CsIBr in Cm
functional: PET-OMAD-S (machine-learned potential)
polycrystalline transverse sound velocity: 0.897 km/s
Debye temperature from elastic wave velocities: 81.76 K

orthorhombic Cd₆MgZnS₆Se₂ in Fmm2, orthorhombic
functional: PET-OMAD-S (machine-learned potential)
polycrystalline transverse sound velocity: 1.923 km/s
Debye temperature from elastic wave velocities: 222.2 K

monoclinic Ga₁₂TeSe₅S₄ in P2/m, monoclinic
functional: MACE-MPA-0 (machine-learned potential)
polycrystalline transverse sound velocity: 1.720 km/s
Debye temperature from elastic wave velocities: 206.3 K

tetragonal Ta₁₀W₈CoRu in I4/mmm, tetragonal
functional: SevenNet-l3i5 (machine-learned potential)
polycrystalline transverse sound velocity: 1.776 km/s
Debye temperature from elastic wave velocities: 234.3 K

cubic Ta₄Ni₃PtSi₄ in P4̄3m, cubic
functional: PET-OMat-S (machine-learned potential)
polycrystalline transverse sound velocity: 2.339 km/s
Debye temperature from elastic wave velocities: 312.3 K

monoclinic La₈Sb₄AsS₃ in C2/m, monoclinic
functional: r2SCAN
polycrystalline transverse sound velocity: 2.506 km/s
Debye temperature from elastic wave velocities: 263.8 K

monoclinic Mg₃Lu₂ScN₃O₃ in C2/m, monoclinic
functional: r2SCAN
polycrystalline transverse sound velocity: 4.506 km/s
Debye temperature from elastic wave velocities: 656.7 K

orthorhombic Y₃Sn₂Ge₂ in Cmcm, orthorhombic
functional: PET-MAD-S 1.6 (machine-learned potential)
polycrystalline transverse sound velocity: 2.510 km/s
Debye temperature from elastic wave velocities: 284.5 K

orthorhombic Mg₂CdSe₂Te in Cmc2₁, orthorhombic
functional: PBEsol
polycrystalline transverse sound velocity: 1.790 km/s
Debye temperature from elastic wave velocities: 195.7 K

monoclinic Hf₂Ti₂P₅ in C2/m, monoclinic
functional: PET-MAD-S 1.6 (machine-learned potential)
polycrystalline transverse sound velocity: 3.624 km/s
Debye temperature from elastic wave velocities: 454.9 K

tetragonal ZnCdSn₂Sb₄ in I4̄, tetragonal
functional: PBEsol
polycrystalline transverse sound velocity: 1.889 km/s
Debye temperature from elastic wave velocities: 196.7 K

Cs3K3TeS2Se3 in R3
functional: SevenNet-0 (machine-learned potential)
polycrystalline transverse sound velocity: 1.365 km/s
Debye temperature from elastic wave velocities: 132.2 K

monoclinic Ga₃AlP₂NAs in Pm, monoclinic
functional: r2SCAN
polycrystalline transverse sound velocity: 3.599 km/s
Debye temperature from elastic wave velocities: 450.9 K

monoclinic Cs₂CaCd₂S₄ in C2/m, monoclinic
functional: PBEsol
polycrystalline transverse sound velocity: 1.947 km/s
Debye temperature from elastic wave velocities: 212.4 K

monoclinic Ga₅Al₂N₅As₂ in Cm, monoclinic
functional: PET-MAD-S 1.6 (machine-learned potential)
polycrystalline transverse sound velocity: 3.802 km/s
Debye temperature from elastic wave velocities: 526.3 K

Zr5TiNbBi in Amm2
functional: PET-OMat-S (machine-learned potential)
remark: doubtful: it relaxed to a cell whose proportions differ from the given one's by over 8%
polycrystalline transverse sound velocity: 1.648 km/s
Debye temperature from elastic wave velocities: 198.3 K

SrCaWO5 in P1
functional: MACE-MPA-0 (machine-learned potential)
polycrystalline transverse sound velocity: 2.064 km/s
Debye temperature from elastic wave velocities: 271.0 K

monoclinic Sc₈AgAu₃Hg₂Al₂ in Cm, monoclinic
functional: PET-MAD-S 1.6 (machine-learned potential)
polycrystalline transverse sound velocity: 2.083 km/s
Debye temperature from elastic wave velocities: 255.8 K

TiNb5Ta2C6 in Amm2
functional: PET-OMAD-S (machine-learned potential)
polycrystalline transverse sound velocity: 3.675 km/s
Debye temperature from elastic wave velocities: 530.5 K

triclinic Be₂SnSiSb₂As₂ in P1, triclinic
functional: r2SCAN
polycrystalline transverse sound velocity: 3.008 km/s
Debye temperature from elastic wave velocities: 346.6 K

orthorhombic CoRuNi₂Si₂ in Pmn2₁, orthorhombic
functional: MACE-MPA-0 (machine-learned potential)
polycrystalline transverse sound velocity: 3.215 km/s
Debye temperature from elastic wave velocities: 475.0 K

orthorhombic CsRbKCdF₅ in Imm2, orthorhombic
functional: PBEsol
polycrystalline transverse sound velocity: 1.824 km/s
Debye temperature from elastic wave velocities: 224.0 K

triclinic LiNaPb₂Br₄Cl₂ in P1, triclinic
functional: PET-OMat-S+D3(BJ) (machine-learned potential)
polycrystalline transverse sound velocity: 1.239 km/s
Debye temperature from elastic wave velocities: 134.7 K

monoclinic ScTiAs₂ in C2/m, monoclinic
functional: PET-MAD-S 1.6 (machine-learned potential)
polycrystalline transverse sound velocity: 3.413 km/s
Debye temperature from elastic wave velocities: 421.1 K

monoclinic Fe₃Co₂Ni₃B₄ in Cm, monoclinic
functional: MACE-MPA-0 (machine-learned potential)
polycrystalline transverse sound velocity: 3.873 km/s
Debye temperature from elastic wave velocities: 621.8 K

orthorhombic Ir₂Pd₂CoNi₃Si₄ in Fmm2, orthorhombic
functional: r2SCAN
polycrystalline transverse sound velocity: 2.684 km/s
Debye temperature from elastic wave velocities: 389.1 K

tetragonal FeIr₈ in I4/mmm, tetragonal
functional: PBEsol
polycrystalline transverse sound velocity: 3.256 km/s
Debye temperature from elastic wave velocities: 448.7 K

rhombohedral CsRb₂Au₃SbAs in R3m, rhombohedral
functional: r2SCAN
polycrystalline transverse sound velocity: 1.125 km/s
Debye temperature from elastic wave velocities: 116.7 K

orthorhombic LaYSi₂ in Amm2, orthorhombic
functional: r2SCAN
polycrystalline transverse sound velocity: 3.294 km/s
Debye temperature from elastic wave velocities: 376.3 K

Ca6SbP5 in P31m
functional: PET-OMat-S (machine-learned potential)
polycrystalline transverse sound velocity: 3.044 km/s
Debye temperature from elastic wave velocities: 341.7 K

monoclinic TaNb₂WMo₄ in P2/m, monoclinic
functional: r2SCAN
polycrystalline transverse sound velocity: 2.856 km/s
Debye temperature from elastic wave velocities: 374.9 K

rhombohedral Fe₆MnCo₂ in R3̄, rhombohedral
functional: PET-OMat-S (machine-learned potential)
polycrystalline transverse sound velocity: 3.237 km/s
Debye temperature from elastic wave velocities: 475.2 K